Simulation summary

[DFT (r2SCAN)] MoP (P3m1), Se substituting for P, 1 in 18: cell parameter a = 3.246 Å, cell length c = 3.188 Å, mean dopant–neighbour distance over the 6 closest atoms = 2.513 Å, relative change in mean atomic volume = 0.824 %
[DFT (r2SCAN)] LuBa2Cu3O6 (P4/mmm), neutral missing oxygen atom (5-fold site), 48-atom cell: average nearest-neighbor outward relaxation at the defect site = -0.047 Å, greatest distance moved by any host atom = 0.082 Å
[PET-OMAD-S (machine-learned potential)] Sb4Se3Te3 (P-1): Hill shear modulus = 16.33 GPa, E_Hill = 41.82 GPa, polycrystalline Poisson's ratio ν (Hill average) = 0.281, polycrystalline P-wave velocity = 2.901 km/s, transverse acoustic velocity vT in polycrystalline form = 1.602 km/s, θD^el = 173.2 K
[DFT (LDA)] CdCl2-type CoCl2, 2D form, 1 layer: vacuum work function = 5.92 eV
[PET-OMAD-S (machine-learned potential)] In2GaAl2AsSb4 (C2): polycrystalline P-wave velocity = 3.984 km/s, transverse acoustic velocity vT in polycrystalline form = 2.180 km/s, θD^el = 233.6 K
[DFT (PBE)] 3C-SiC, (110)-oriented surface, 15.5 Å film, hydrogen-capped: surface energy γ relative to the bulk crystal and gas-phase H2 = -0.091 J/m^2
[DFT (PBEsol)] TiV3O8 (Immm), (010)-oriented surface, 9.7 Å film: net magnetization = 0.25 μ_B/atom
[DFT (PBE)] FeNiB2 (Amm2), (010)-oriented surface, 4.4 Å film: net magnetization = 0.44 μ_B/atom
[DFT (PBEsol)] hexagonal NiTe: cell parameter a = 3.963 Å, cell length c = 5.175 Å, ρ = 8.789 g/cm^3, average distance from each atom to its closest neighbor = 2.608 Å, minimum interatomic distance = 2.588 Å; vs expt.: a = 3.965, c = 5.365 Å (hexagonal), density 8.47 g/cm³ (imgreite, calculated from X-ray cell)
[GFN1-xTB (tight binding)] GeSi2C3 (Cm): electronic density of states near the Fermi level (within about 0.4 eV) = 0.235 states/eV per atom
[PBE+D3(BJ)] In4Se3S (Pm): B0 = 28 GPa
[revPBE] Li2Sc2TeSe3 (R3m) (remark: doubtful: the cell and its end members may not have kept one structure): mixing energy relative to LiScTe2 and LiScSe2 in the R3m structure = 15.17 meV atom⁻¹
[DFT (r2SCAN)] chalcopyrite CuGaSe2 (I-42d), (110) surface, 17.7 Å film (remark: doubtful: it includes the strain energy of another functional's geometry): γ_surf = 0.43 J/m^2
[TPSS] α-quartz SiO2, (0001)-oriented surface, 5.5 Å film: IP = 8.30 eV; vs expt.: SiO2 (amorphous): ionisation energy 9.4 eV
[DFT (PBEsol)] InAlN2 (P3m1), substitutional sulfur on the nitrogen site (next to 4 In), 25% S (remark: doubtful): net μ_spin per cell = 0.252 μ_B, highest spin magnetic moment among all atomic sites = 0.047 μ_B
[DFT (LDA)] In3Al2GaP3As3 (Cm), (010)-oriented surface, 12.3 Å film: calculated band gap = 1.09 eV
[DFT (PBEsol)] PbCdTe2 (R-3m): minimum optical phonon frequency ω_min at the Γ point (imaginary modes negative) = 54.97 cm^-1
[HSE06@PBE] ZrPtGe (F-43m): calculated lowest direct bandgap = 2.454 eV
[PBE+D3(BJ)] MoSSe (P63mc), 2D form, 3 layers (remark: doubtful): IP = 5.82 eV
[DFT (PBEsol)] AgCu3Ni2Sn2 (Pm), neutral antisite silver on the tin sublattice (site 1 of 2), 32-atom cell: average nearest-neighbor outward relaxation at the defect site = -0.011 Å, greatest distance moved by any host atom = 0.057 Å
[DFT (PBEsol)] In3Cu5O4 (P2) (remark: doubtful): electronic density of states near the Fermi level (within about 0.4 eV) = 0.188 states/eV per atom
[DFT (PBEsol)] GaAlAs2 (P3m1), neutral antisite arsenic on the gallium sublattice (site 1 of 3), 48-atom cell: calculated HOMO-LUMO gap = 0.000 eV
[r²SCAN0] ScAl2InO6 (R3): calculated band gap = 6.39 eV
[DFT (PBE)] Li2TaNbO6 (Amm2), (010)-oriented surface, 6.6 Å film: average distance from each atom to its closest neighbor = 1.878 Å, z_max − z_min of the slab's atomic positions = 6.130 Å, minimum interatomic distance = 1.826 Å